Crystal & System & Method & Remark & Thermochemical onset at 0 K [eV] \\
\hline
the gas-phase ion-pair formation e⁻ + Ir(CO)(PMe3) → Ir(CO)⁻ + PMe3⁺ + e⁻ & - & ωB97M-V//ωB97X-D3(BJ) & not checked against measurements; far from the other functionals; includes a large, rough spin-orbit shift & 9.20 \\
gas-phase dissociative electron attachment e⁻ + SiF2(NMe2) → SiF2⁻ + NMe2 & - & ωB97M-V//ωB97X-D3(BJ) & not checked against measurements & 1.66 \\
ionizing electron–WO2(OH)2 collision in the gas phase that yields the WO2(OH) cation, a neutral OH fragment and 2 free electrons & - & B2GP-PLYP-D3(BJ)//ωB97X-D3(BJ) & not checked against measurements & 14.09 \\
gas-phase dissociative ionization e⁻ + HfCl2(OMe)2 → HfCl2(OMe) + OCH3⁺ (rearranged) + 2 e⁻ & - & ωB97M-V//ωB97X-D3(BJ) & not checked against measurements & 12.41 \\
gas-phase dissociative electron attachment e⁻ + BMe2(NMe3) → BMe2⁻ + NMe3 & - & ωB97M-V//ωB97X-D3(BJ) & not checked against measurements & 0.94 \\
gas-phase ion-pair formation e⁻ + SiH2(NMe3) → SiH(NMe3)⁺ + H⁻ + e⁻ & - & r²SCAN-D4//ωB97X-D3(BJ) & not checked against measurements & 8.65 \\
dissociative ionization of gas-phase AlBrI2 by electron impact to give AlBrI⁺ + I + 2e⁻ & - & r²SCAN-D4//ωB97X-D3(BJ) & not checked against measurements & 10.75 \\
gas-phase dissociative electron attachment e⁻ + WPhF5 → WF5⁻ + Ph & - & PBE0-D3(BJ)//ωB97X-D3(BJ) & not checked against measurements & 0.22 \\
O⁻ production by DEA to gas-phase NbO2Br with NbOBr as the neutral fragment & - & PBE0-D3(BJ)//ωB97X-D3(BJ) & not checked against measurements & 5.14 \\
gas-phase dissociative electron attachment e⁻ + Ta(NEt)I3 → Ta(NEt)I2⁻ + I & - & B2GP-PLYP-D3(BJ)//ωB97X-D3(BJ) & not checked against measurements; a ground state's spin is unsure & 2.38 \\
the gas-phase dissociative ionization e⁻ + TaH2F → TaH2 + F⁺ + 2 e⁻ & - & B2GP-PLYP-D3(BJ)//ωB97X-D3(BJ) & not checked against measurements; a ground state's spin is unsure & 24.29 \\
dissociative ionization of gas-phase AlF(OH) by electron impact to give Al(OH)⁺ + F + 2e⁻ & - & CCSD(T)//ωB97X-D3(BJ) & not checked against measurements & 13.60 \\
reaction GeCl(OH)2(g) + e⁻ → GeCl(OH)⁻(g) + OH(g) & - & CCSD(T)//ωB97X-D3(BJ) & not checked against measurements & 1.34 \\
the gas-phase dissociative electron attachment e⁻ + AlF2(NH2) → AlF(NH2)⁻ + F & - & CCSD(T)//ωB97X-D3(BJ) & not checked against measurements & 5.34 \\
RhBr2⁻ + O dissociation channel of electron attachment to an isolated RhOBr2 molecule & - & PBE0-D3(BJ)//ωB97X-D3(BJ) & not checked against measurements & 0.16 \\
gas-phase dissociative electron attachment e⁻ + SiH2(OEt) → SiH(OEt) + H⁻ & - & CCSD(T)//ωB97X-D3(BJ) & not checked against measurements & 1.56 \\
gas-phase dissociative electron attachment e⁻ + GeCl3(Me-amd) → GeCl2(Me-amd)⁻ (rearranged) + Cl & Me-amd: N,N'-dimethylacetamidinato & ωB97M-V//ωB97X-D3(BJ) & not checked against measurements & 0.68 \\
gas-phase dissociative ionization e⁻ + Ir(Me-amd)(C2H4)2 → Ir(Me-amd)(C2H4)⁺ + C2H4 + 2 e⁻ & Me-amd: N,N'-dimethylacetamidinato & ωB97M-V//ωB97X-D3(BJ) & not checked against measurements & 8.26 \\
gas-phase dissociative electron attachment e⁻ + ZnMe(SiCl3) → Zn(SiCl3)⁻ + CH3 & - & B2GP-PLYP-D3(BJ)//ωB97X-D3(BJ) & not checked against measurements & 0.58 \\
gas-phase dissociative electron attachment e⁻ + GeMe2Br2 → GeMeBr2 + CH3⁻ & - & B2GP-PLYP-D3(BJ)//ωB97X-D3(BJ) & not checked against measurements & 3.31 \\
electron-impact fragmentation of Pt(CO)4 gas into the anion Pt(CO)3⁻ and the cation CO⁺ & - & r²SCAN-D4//ωB97X-D3(BJ) & not checked against measurements & 13.03 \\
gas-phase dissociative ionization e⁻ + Si(O)MeF → SiMeF + O⁺ + 2 e⁻ & - & r²SCAN-D4//ωB97X-D3(BJ) & not checked against measurements & 20.08 \\
dissociative ionization of gas-phase PtI3 by electron impact to give PtI2⁺ + I + 2e⁻ & - & ωB97M-V//ωB97X-D3(BJ) & not checked against measurements; includes a large, rough spin-orbit shift & 10.44 \\
the gas-phase dissociative electron attachment e⁻ + SiH3(OPh) → SiH3 + OPh⁻ & - & CCSD(T)//ωB97X-D3(BJ) & not checked against measurements & 1.71 \\